Calculated properties

| crystal | space group | theory | remark | energy relative to the ordered I-4 structure [meV atom⁻¹] |
|---|---|---|---|---|
| BeZnSiGeAs4 | #1 | Hartree-Fock | doubtful: it includes the strain energy of another functional's geometry | -3.979 |
| Li2BeSiTe4 | #40 | DFT-r2SCAN | doubtful: it relaxed to a cell whose proportions differ from the given one's by over 8% | 138.3 |
| CuHg2GaSe4 | Aem2 | DFT-r2SCAN | - | 6.300 |
| SnGe2C4Si | #39 | GFN1-xTB (tight binding) | - | -0.280 |
| Cd2GeSe4 | #39 | DFT-r2SCAN | - | 69.94 |
| BiGa2AlN4 | #42 | RPA@r2SCAN | - | -0.068 |
| BeCu2PbTe4 | #42 | DFT-HSE06 | doubtful: it includes the strain energy of another functional's geometry | 4.266 |
| Ag2InAsS4 | #39 | PET-MAD-S 1.6 (machine-learned potential) | doubtful: the cells may differ in a second way, such as a distortion that only some of them made, so their differences needn't come from the stated change | -43.02 |